{"compound": "MgAg2Sn", "space_group": "P4/mmm", "method": "HISS", "remark": "doubtful", "avg. Fermi velocity v_F [10⁵ m/s]": 12.14}
{"compound": "LaGa2", "space_group": "P6/mmm", "method": "DFT-r2SCAN", "remark": "without LO-TO splitting", "highest optical phonon frequency at Γ [1/cm]": 245}
{"compound": "W3TaS2Se4Te2", "space_group": "P3m1", "system": "ordered, space group P3m1, 0% unlike pairs", "method": "DFT (LDA)", "DOS near E_F (about ±0.4 eV) [states/eV per atom]": 0.266}
{"compound": "Tl2GeI4", "space_group": "I4/mmm", "method": "DFT-PBEsol", "mean atomic volume [A^3/atom]": 39.4}
{"compound": "Sc2CoNiZn2", "space_group": "Pmna", "method": "PET-OMat-S (machine-learned potential)", "incompressibility [GPa]": 111}
{"compound": "TiSn2Pt2Te10", "space_group": "P3m1", "method": "r2SCAN+rVV10", "mean atomic volume [A^3/atom]": 28.6}
{"compound": "Nb3Pd2", "space_group": "I4/mmm", "method": "DFT (LDA)", "DOS near E_F (about ±0.2 eV) [states/eV per atom]": 0.767}
{"compound": "C16H20Te2", "space_group": "P-1", "method": "HSE06+D3(BJ)", "remark": "doubtful", "conduction-band effective mass [mₑ]": 1.88}
{"compound": "MoCoGaC", "space_group": "P-6m2", "method": "DFT-PBEsol", "remark": "without LO-TO splitting", "highest optical phonon frequency at Γ [1/cm]": 651}
{"compound": "NbAu2", "space_group": "P6/mmm", "method": "DFT-r2SCAN", "elastic stiffness c13 [GPa]": 98.13, "elastic stiffness c33 [GPa]": 398.1, "elastic stiffness c44 [GPa]": 43.12, "isotropic Poisson ratio (VRH)": 0.340, "isotropic aggregate V_P [km s⁻¹]": 4.299, "transverse wave speed c_T in a polycrystalline solid [km s⁻¹]": 2.115}
{"compound": "FeNi3B4", "space_group": "Pmm2", "method": "DFT-PBEsol", "DOS near E_F (about ±0.2 eV) [states/eV per atom]": 0.405, "spin polarization near the Fermi level [%]": -14.33, "largest local spin magnetic moment μ_spin [μB]": 1.020, "MAE (positive for easy axis) [meV atom⁻¹]": 0.004, "K_u [MJ/m³]": 0.074, "orbital magnetic moment μ_L of the most magnetic species [μB]": 0.011}
{"compound": "GaAl3P3Bi", "space_group": "R3m", "method": "DFT-r2SCAN", "computed direct gap E_g,dir [eV]": 0.507}
{"compound": "CaAg2Si2", "space_group": "I4/mmm", "system": "+1.2% biaxial strain in the (100) plane", "method": "DFT-HSE06", "computed E_gap [eV]": 0.00}
{"compound": "Sb2Ga2Se3Te3", "space_group": "P2/m", "method": "TASK", "DOS near E_F (about ±0.2 eV) [states/eV per atom]": 0.313}
{"compound": "Ag2CdGeS3Te", "space_group": "Pc", "method": "DFT-r2SCAN", "ΔE_f [eV/atom]": -0.36}
{"compound": "Ba2CaRuSe6", "space_group": "I4/m", "system": "-1.2% biaxial strain in the (001) plane", "method": "DFT-r2SCAN", "net magnetic moment μ [μB/atom]": 0.00}
{"compound": "Mn2Rh3Ge", "space_group": "P63/mmc", "method": "PET-OMat-S (machine-learned potential)", "remark": "not the ground state", "ΔE_f [eV/atom]": -0.14}
{"compound": "B2 IrAl", "space_group": "Pm-3m", "method": "AM05+SOC", "mean atomic volume [A^3/atom]": 13.3}
{"compound": "HfPtGe", "space_group": "Pnma", "system": "with the lattice vectors of WPtGe", "method": "DFT-PBEsol", "incompressibility [GPa]": 286}
{"compound": "TaNb2Mo3", "space_group": "I4/mmm", "system": "ordered, space group I4/mmm, 56% unlike pairs", "method": "DFT-PBEsol", "mean atomic volume [A^3/atom]": 16.3}
{"compound": "BaScAuTe3", "space_group": "Cmcm", "system": "biaxially strained by -2.4% in the (001) plane, cell otherwise fixed", "method": "AK13", "computed E_gap [eV]": 0.91}
{"compound": "BaAl2Ga2O7", "space_group": "P63/m", "system": "4.5 GPa", "method": "r2SCAN+rVV10+SOC", "hole conductivity effective mass (directional harmonic mean) [mₑ]": 2.180}
{"compound": "CuHf", "space_group": "Pm-3m", "method": "DFT-PBEsol", "remark": "without LO-TO splitting", "highest optical phonon frequency at Γ [1/cm]": 151}
{"compound": "lanthanum bismuthide (LaBi)", "space_group": "P4/mmm", "system": "6 GPa", "method": "DFT-PBEsol", "remark": "doubtful", "avg. Fermi velocity v_F [10⁵ m/s]": 3.867}